Within DFT-PBE, NaPS3 (P21/m) is found to have an energy of formation of -0.59 eV/atom.
Within DFT (r2SCAN), tetragonal Na₂O₄SiZn (I4̄2m, #121) is found to have an energy of formation of -2.26 eV/atom.